| Compound | Symmetry | System | Functional | Remark | Closest iron–zinc distance, charge state 0 [Å] |
|---|---|---|---|---|---|
| ZnTe | F-43m | interstitial Fe | DD-RSH-CAM | the guest may have taken a host atom's site | 2.55 |